Simulation summary

According to HSE06, the (111) surface of Heusler Ru2TiSn (Fm-3m) (ending in half a plane of Ti over Ru, from the bulk band edges) has a CBM depth below vacuum of 2.26 eV.
According to r2SCAN, an Y6BSe3S2(131) slab (C2/m) (top layer Y, then Y4BSe3S2) has an outward relaxation of surface Y atoms relative to the slab center of -0.37 Å.
At the r2SCAN level, a dilute Si dopant in Mn23C6 (Fm-3m) (remark: it replaces Mn; with a chemical potential of -0.07 eV for the replaced atom) shows a solution energy relative to the elemental solute of -1.12 eV.
At the r²SCAN with HSE06 band edges level, Mg vacancy in akimotoite (MgSiO3) (R-3) shows an E_ZPL (electron capture, initial charge -1) of 5.58 eV, a Franck–Condon relaxation energy on electron trapping by the -1 charge state of 1.55 eV, a ⟨ħω⟩ (e⁻ capture, initial q = -1) of 84 meV, a Huang–Rhys factor (lower bound) for electron capture in the -1 charge state of 18.4, a classical barrier height E_b for radiationless electron capture at defect charge -1 of 2.61 eV and a vertical emission energy for radiative electron capture by the -1 state of 4.03 eV.
At the r2SCAN level, a β-zirconium molybdate(001) slab (top layer O, then O and O) shows a surface formation energy of 0.56 J/m^2.
At the HSE06 level, a FeGa2P3O12(10-1) slab (C2) (top layer O, then O and GaPO2, from the bulk band edges) shows an ionization potential (IP) of 9.01 eV.
According to r²SCAN with HSE06 band edges, the Mg_{i} defect in ordered Mg0.5Cd0.5O (Cm) (remark: further charges may be stable) has a (2+/1+) level relative to the valence band maximum of 2.17 eV, a (2+/1+) level's depth below the conduction band minimum of 0.25 eV, a (1+/0) level relative to the valence band maximum of 2.36 eV and a donor ionization energy (1+/0) of 0.06 eV.
At the r²SCAN with HSE06 band edges level, Ge vacancy in Ag2BeGeSe4 (I-4) (in the growth that favours it most) (remark: further charges may be stable) shows a defect formation energy ΔH_D,q (q = +2, E_F = E_V) of 1.19 eV, a defect formation energy ΔH_D,q (q = +1, E_F = E_V) of 1.60 eV, a defect formation energy ΔH_D,q (q = 0, E_F = E_V) of 2.14 eV, a defect formation energy ΔH_D,q (q = -1, E_F = E_V) of 3.32 eV, a defect formation energy ΔH_D,q (q = -2, E_F = E_V) of 4.51 eV and a defect formation energy ΔH_D,q (q = -3, E_F = E_V) of 5.95 eV.
At the HSE06 level, a GaCuTeSe(11-1) slab (Cc) (top layer Cu, then Se, from the bulk band edges) shows an ionization potential (IP) of 5.45 eV.
At the r2SCAN level, vacancy-assisted diffusion of substitutional gallium on titanium sites in rock-salt titanium carbide (remark: The search reached its limit of time before it had tried every likely hop, so a lower path is likelier than usual; In r2SCAN the search met a form with two or more host atoms on other elements' sites, 3.9 eV under the path's top; The C atoms round a vacancy of Ti can bond to each other in many ways, of which a search meets only some) shows a 3D migration energy barrier E_m of 7.01 eV.
At the HSE06 level, S_{N}–Ge_{Al} in wurtzite aluminum nitride (P6_3mc) shows a total magnetization for charge state q = +2 of 0 μ_B, a total magnetization for charge state q = 0 of 0 μ_B, a total magnetization for charge state q = -1 of 1 μ_B and a total magnetization for charge state q = -2 of 0 μ_B.
At the r2SCAN level, Zn_{Ga}–Ca_{Ga} in wurtzite gallium nitride shows a metastable acceptor ionization energy (0/1-) of 0.15 eV.